{"formula": "LaGe2NbO8", "sg": "I-4", "case": "strontium-on-lanthanum substitution, on 1 of 4 sublattice sites", "xc": "r2SCAN+rVV10", "remark": "doubtful", "net spin magnetization integrated over the cell [Bohr magnetons]": 0.271, "largest local spin magnetic moment μ_spin [Bohr magnetons]": 0.014}